Computed values

rev-vdW-DF2 gives Pd lattice-matched in-plane to an Os(0001) substrate (remark: the same calculation in r2SCAN+rVV10 missed its lab check on wetting) an energy per atom to add ML 1, referenced to strain-free bulk metal (negative if wetting) of -0.58 eV, a formation energy per atom of monolayer 2 relative to the unstrained bulk metal of -0.05 eV, a formation energy per atom of monolayer 3 relative to the unstrained bulk metal of 0.05 eV, a difference in surface energy between the 1 ML-covered and clean substrate, film atoms referenced to the bulk metal of -1.42 J m-2, an Eb per atom at 1 ML vs. free atoms (positive = bound) of 4.60 eV and a subsurface burial energy of the first monolayer, per atom (negative if burial is favored) of 1.20 eV.
PBEsol gives pseudomorphic W on Al(110) (remark: the same calculation in r2SCAN+rVV10 missed its lab check on wetting) an energy per atom to add ML 1, referenced to strain-free bulk metal (negative if wetting) of 1.90 eV, a formation energy per atom of monolayer 2 relative to the unstrained bulk metal of 0.17 eV, a formation energy per atom of monolayer 3 relative to the unstrained bulk metal of 0.34 eV, a difference in surface energy between the 1 ML-covered and clean substrate, film atoms referenced to the bulk metal of 2.67 J m-2, an Eb per atom at 1 ML vs. free atoms (positive = bound) of 7.24 eV and a subsurface burial energy of the first monolayer, per atom (negative if burial is favored) of -1.72 eV.
rev-vdW-DF2 gives pseudomorphic Ag on Au(100) (remark: the same calculation in r2SCAN+rVV10 missed its lab check on wetting) an energy per atom to add ML 1, referenced to strain-free bulk metal (negative if wetting) of -0.08 eV, a formation energy per atom of monolayer 2 relative to the unstrained bulk metal of -0.03 eV, a formation energy per atom of monolayer 3 relative to the unstrained bulk metal of 0.01 eV, a difference in surface energy between the 1 ML-covered and clean substrate, film atoms referenced to the bulk metal of -0.15 J m-2, an Eb per atom at 1 ML vs. free atoms (positive = bound) of 2.84 eV and a subsurface burial energy of the first monolayer, per atom (negative if burial is favored) of -0.11 eV.
r²SCAN+rVV10 gives Nb lattice-matched in-plane to an Ag(110) substrate (remark: this method missed its lab check on wetting) an energy per atom to add ML 1, referenced to strain-free bulk metal (negative if wetting) of 2.05 eV, a formation energy per atom of monolayer 2 relative to the unstrained bulk metal of -0.23 eV, a formation energy per atom of monolayer 3 relative to the unstrained bulk metal of 0.05 eV, a difference in surface energy between the 1 ML-covered and clean substrate, film atoms referenced to the bulk metal of 2.79 J m-2, an Eb per atom at 1 ML vs. free atoms (positive = bound) of 4.71 eV and a subsurface burial energy of the first monolayer, per atom (negative if burial is favored) of -0.73 eV.
r²SCAN+rVV10 gives Pt lattice-matched in-plane to an Ag(110) substrate (remark: this method missed its lab check on wetting) an energy per atom to add ML 1, referenced to strain-free bulk metal (negative if wetting) of 0.71 eV, a difference in surface energy between the 1 ML-covered and clean substrate, film atoms referenced to the bulk metal of 0.97 J m-2, an Eb per atom at 1 ML vs. free atoms (positive = bound) of 5.40 eV and a subsurface burial energy of the first monolayer, per atom (negative if burial is favored) of -0.61 eV.
RPBE predicts that pseudomorphic Os on bare θ-TaN(0001), ending in Ta (remark: the same calculation in r2SCAN+rVV10 missed its lab check on wetting) has an energy per atom to add ML 1, referenced to strain-free bulk metal (negative if wetting) of -0.11 eV, a formation energy per atom of monolayer 2 relative to the unstrained bulk metal of 0.45 eV, a formation energy per atom of monolayer 3 relative to the unstrained bulk metal of 0.15 eV, a difference in surface energy between the 1 ML-covered and clean substrate, film atoms referenced to the bulk metal of -0.24 J m-2 and an Eb per atom at 1 ML vs. free atoms (positive = bound) of 7.70 eV.
RPBE predicts that pseudomorphic Pt on Nb(100) (remark: the same calculation in r2SCAN+rVV10 missed its lab check on wetting) has an energy per atom to add ML 1, referenced to strain-free bulk metal (negative if wetting) of -1.61 eV, a formation energy per atom of monolayer 2 relative to the unstrained bulk metal of -0.05 eV, a formation energy per atom of monolayer 3 relative to the unstrained bulk metal of 0.31 eV, a difference in surface energy between the 1 ML-covered and clean substrate, film atoms referenced to the bulk metal of -2.33 J m-2, an Eb per atom at 1 ML vs. free atoms (positive = bound) of 6.44 eV and a subsurface burial energy of the first monolayer, per atom (negative if burial is favored) of 0.94 eV.
r²SCAN+rVV10 predicts that a pseudomorphic Nb overlayer on bare WC(0001)-W (remark: this method missed its lab check on wetting) has an energy per atom to add ML 1, referenced to strain-free bulk metal (negative if wetting) of -0.10 eV, a formation energy per atom of monolayer 2 relative to the unstrained bulk metal of 0.09 eV, a formation energy per atom of monolayer 3 relative to the unstrained bulk metal of 0.08 eV, a difference in surface energy between the 1 ML-covered and clean substrate, film atoms referenced to the bulk metal of -0.21 J m-2 and an Eb per atom at 1 ML vs. free atoms (positive = bound) of 6.86 eV.
RPBE predicts that a pseudomorphic Ru overlayer on bare WC(0001)-W (remark: the same calculation in r2SCAN+rVV10 missed its lab check on wetting) has an energy per atom to add ML 1, referenced to strain-free bulk metal (negative if wetting) of -0.43 eV, a formation energy per atom of monolayer 2 relative to the unstrained bulk metal of 0.51 eV, a formation energy per atom of monolayer 3 relative to the unstrained bulk metal of 0.11 eV, a difference in surface energy between the 1 ML-covered and clean substrate, film atoms referenced to the bulk metal of -0.95 J m-2 and an Eb per atom at 1 ML vs. free atoms (positive = bound) of 6.41 eV.
RPBE gives Os lattice-matched in-plane to an Ni(110) substrate (remark: the same calculation in r2SCAN+rVV10 missed its lab check on wetting) an energy per atom to add ML 1, referenced to strain-free bulk metal (negative if wetting) of 1.11 eV, a formation energy per atom of monolayer 2 relative to the unstrained bulk metal of 0.44 eV, a difference in surface energy between the 1 ML-covered and clean substrate, film atoms referenced to the bulk metal of 1.99 J m-2 and an Eb per atom at 1 ML vs. free atoms (positive = bound) of 6.48 eV.
PBEsol gives Ir lattice-matched in-plane to an Pd(111) substrate (remark: the same calculation in r2SCAN+rVV10 missed its lab check on wetting) an energy per atom to add ML 1, referenced to strain-free bulk metal (negative if wetting) of 0.60 eV, a formation energy per atom of monolayer 2 relative to the unstrained bulk metal of -0.10 eV, a formation energy per atom of monolayer 3 relative to the unstrained bulk metal of -0.05 eV, a difference in surface energy between the 1 ML-covered and clean substrate, film atoms referenced to the bulk metal of 1.47 J m-2, an Eb per atom at 1 ML vs. free atoms (positive = bound) of 7.78 eV and a subsurface burial energy of the first monolayer, per atom (negative if burial is favored) of -0.37 eV.
PBEsol gives pseudomorphic V/θ-TaN(0001) with a clean, Ta-terminated substrate (remark: the same calculation in r2SCAN+rVV10 missed its lab check on wetting; a layer relaxed to another structure in this method) an energy per atom to add ML 1, referenced to strain-free bulk metal (negative if wetting) of 0.26 eV, a formation energy per atom of monolayer 2 relative to the unstrained bulk metal of -0.11 eV, a formation energy per atom of monolayer 3 relative to the unstrained bulk metal of 0.29 eV and a difference in surface energy between the 1 ML-covered and clean substrate, film atoms referenced to the bulk metal of 0.55 J m-2.
r²SCAN+rVV10 predicts that Al lattice-matched in-plane to an Os(0001) substrate (remark: this method missed its lab check on wetting) has an energy per atom to add ML 1, referenced to strain-free bulk metal (negative if wetting) of -1.05 eV, a formation energy per atom of monolayer 2 relative to the unstrained bulk metal of -0.25 eV, a formation energy per atom of monolayer 3 relative to the unstrained bulk metal of 0.16 eV, a difference in surface energy between the 1 ML-covered and clean substrate, film atoms referenced to the bulk metal of -2.60 J m-2, an Eb per atom at 1 ML vs. free atoms (positive = bound) of 4.79 eV and a subsurface burial energy of the first monolayer, per atom (negative if burial is favored) of 0.37 eV.
RPBE predicts that pseudomorphic Mo on Ir(110) (remark: the same calculation in r2SCAN+rVV10 missed its lab check on wetting) has an energy per atom to add ML 1, referenced to strain-free bulk metal (negative if wetting) of -0.31 eV, a formation energy per atom of monolayer 2 relative to the unstrained bulk metal of 0.39 eV, a formation energy per atom of monolayer 3 relative to the unstrained bulk metal of 0.19 eV, a difference in surface energy between the 1 ML-covered and clean substrate, film atoms referenced to the bulk metal of -0.47 J m-2, an Eb per atom at 1 ML vs. free atoms (positive = bound) of 5.96 eV and a subsurface burial energy of the first monolayer, per atom (negative if burial is favored) of -0.48 eV.
RPBE predicts that pseudomorphic Mo on clean TaC(100) (remark: the same calculation in r2SCAN+rVV10 missed its lab check on wetting) has an energy per atom to add ML 1, referenced to strain-free bulk metal (negative if wetting) of 1.31 eV, a formation energy per atom of monolayer 2 relative to the unstrained bulk metal of -0.37 eV, a formation energy per atom of monolayer 3 relative to the unstrained bulk metal of 0.22 eV, a difference in surface energy between the 1 ML-covered and clean substrate, film atoms referenced to the bulk metal of 2.12 J m-2 and an Eb per atom at 1 ML vs. free atoms (positive = bound) of 4.34 eV.
RPBE gives Ru lattice-matched in-plane to an Ti(0001) substrate (remark: the same calculation in r2SCAN+rVV10 missed its lab check on wetting; the slab's magnetism may be an artefact; includes a change of the substrate itself) an energy per atom to add ML 1, referenced to strain-free bulk metal (negative if wetting) of -0.45 eV, a formation energy per atom of monolayer 2 relative to the unstrained bulk metal of 0.96 eV, a difference in surface energy between the 1 ML-covered and clean substrate, film atoms referenced to the bulk metal of -0.95 J m-2, an Eb per atom at 1 ML vs. free atoms (positive = bound) of 6.43 eV and a subsurface burial energy of the first monolayer, per atom (negative if burial is favored) of -0.09 eV.
r²SCAN+rVV10 predicts that Au lattice-matched in-plane to an Rh(100) substrate (remark: this method missed its lab check on wetting) has an energy per atom to add ML 1, referenced to strain-free bulk metal (negative if wetting) of -0.50 eV, a formation energy per atom of monolayer 2 relative to the unstrained bulk metal of 0.04 eV, a formation energy per atom of monolayer 3 relative to the unstrained bulk metal of 0.08 eV, a difference in surface energy between the 1 ML-covered and clean substrate, film atoms referenced to the bulk metal of -1.12 J m-2, an Eb per atom at 1 ML vs. free atoms (positive = bound) of 4.32 eV and a subsurface burial energy of the first monolayer, per atom (negative if burial is favored) of 1.00 eV.
RPBE predicts that Rh lattice-matched in-plane to an W(100) substrate (remark: the same calculation in r2SCAN+rVV10 missed its lab check on wetting) has an energy per atom to add ML 1, referenced to strain-free bulk metal (negative if wetting) of -1.30 eV, a formation energy per atom of monolayer 2 relative to the unstrained bulk metal of 0.31 eV, a formation energy per atom of monolayer 3 relative to the unstrained bulk metal of 0.25 eV, a difference in surface energy between the 1 ML-covered and clean substrate, film atoms referenced to the bulk metal of -2.04 J m-2, an Eb per atom at 1 ML vs. free atoms (positive = bound) of 6.29 eV and a subsurface burial energy of the first monolayer, per atom (negative if burial is favored) of 1.79 eV.
r²SCAN+rVV10 predicts that pseudomorphic Zr on Mo(100) (remark: this method missed its lab check on wetting; the slab's magnetism may be an artefact) has an energy per atom to add ML 1, referenced to strain-free bulk metal (negative if wetting) of -1.32 eV, a formation energy per atom of monolayer 2 relative to the unstrained bulk metal of 0.10 eV, a formation energy per atom of monolayer 3 relative to the unstrained bulk metal of 0.06 eV, a difference in surface energy between the 1 ML-covered and clean substrate, film atoms referenced to the bulk metal of -2.15 J m-2, an Eb per atom at 1 ML vs. free atoms (positive = bound) of 7.28 eV and a subsurface burial energy of the first monolayer, per atom (negative if burial is favored) of 1.56 eV.
rev-vdW-DF2 gives pseudomorphic V on clean ZrN(100) (remark: the same calculation in r2SCAN+rVV10 missed its lab check on wetting) an energy per atom to add ML 1, referenced to strain-free bulk metal (negative if wetting) of 1.31 eV, a formation energy per atom of monolayer 2 relative to the unstrained bulk metal of -0.65 eV, a formation energy per atom of monolayer 3 relative to the unstrained bulk metal of 0.09 eV and a difference in surface energy between the 1 ML-covered and clean substrate, film atoms referenced to the bulk metal of 2.00 J m-2.
PBEsol gives pseudomorphic Zn on Rh(110) (remark: the same calculation in r2SCAN+rVV10 missed its lab check on wetting) an energy per atom to add ML 1, referenced to strain-free bulk metal (negative if wetting) of -1.39 eV, a formation energy per atom of monolayer 2 relative to the unstrained bulk metal of -0.01 eV, a formation energy per atom of monolayer 3 relative to the unstrained bulk metal of -0.11 eV, a difference in surface energy between the 1 ML-covered and clean substrate, film atoms referenced to the bulk metal of -2.20 J m-2, an Eb per atom at 1 ML vs. free atoms (positive = bound) of 2.97 eV and a subsurface burial energy of the first monolayer, per atom (negative if burial is favored) of 0.74 eV.
PBEsol gives Mo lattice-matched in-plane to an Rh(111) substrate (remark: the same calculation in r2SCAN+rVV10 missed its lab check on wetting) an energy per atom to add ML 1, referenced to strain-free bulk metal (negative if wetting) of 0.17 eV, a formation energy per atom of monolayer 2 relative to the unstrained bulk metal of 0.33 eV, a formation energy per atom of monolayer 3 relative to the unstrained bulk metal of 0.42 eV, a difference in surface energy between the 1 ML-covered and clean substrate, film atoms referenced to the bulk metal of 0.43 J m-2, an Eb per atom at 1 ML vs. free atoms (positive = bound) of 6.95 eV and a subsurface burial energy of the first monolayer, per atom (negative if burial is favored) of -0.81 eV.
RPBE predicts that Pd lattice-matched in-plane to an Mo(100) substrate (remark: the same calculation in r2SCAN+rVV10 missed its lab check on wetting; this method wrongly makes the bulk metal magnetic) has an energy per atom to add ML 1, referenced to strain-free bulk metal (negative if wetting) of -0.88 eV, a formation energy per atom of monolayer 2 relative to the unstrained bulk metal of -0.13 eV, a formation energy per atom of monolayer 3 relative to the unstrained bulk metal of 0.18 eV and a difference in surface energy between the 1 ML-covered and clean substrate, film atoms referenced to the bulk metal of -1.39 J m-2.
PBEsol predicts that pseudomorphic Co on clean TiN(100) (remark: the same calculation in r2SCAN+rVV10 missed its lab check on wetting) has an energy per atom to add ML 1, referenced to strain-free bulk metal (negative if wetting) of 1.56 eV, a formation energy per atom of monolayer 2 relative to the unstrained bulk metal of -0.25 eV, a formation energy per atom of monolayer 3 relative to the unstrained bulk metal of 0.17 eV, a difference in surface energy between the 1 ML-covered and clean substrate, film atoms referenced to the bulk metal of 2.79 J m-2 and an Eb per atom at 1 ML vs. free atoms (positive = bound) of 4.26 eV.